Computed values

compound  space group  case  method  remark  isotropic ¹⁷⁷Hf hyperfine coupling a [MHz]  axial ¹⁷⁷Hf hyperfine coupling b (A∥ = a + 2b) [MHz]
ferroelectric orthorhombic HfO2  -  vacancy–strontium complex (V_{O}–Sr_{Hf}), charge +1, spin 1/2, on the O site with 3 Hf at a mean 2.10 Å, about C1 symmetry, nucleus: Hf with 7 O at 2.07 to 2.23 Å, 2.07 Å from the atom with the most spin  HSE06  this charge is never the stable one; the electron may be partly the host's own; the isotropic part lacks core polarization  -12.7  -0.69
HfZrO4  Pc, #7  carbon–aluminum complex (C_{O}–Al_{Zr}), polar orthorhombic phase, Hf and Zr in alternate (001) planes, charge 0, spin 1/2, on the O site with 1 Hf and 2 Zr at a mean 2.11 Å, about C1 symmetry, nucleus: Hf with 7 O at 2.03 to 2.84 Å and 1 C at 2.31 Å, 2.31 Å from the atom with the most spin  PBEsol on HSE06 geometries  the isotropic part lacks core polarization  -21.7  0.47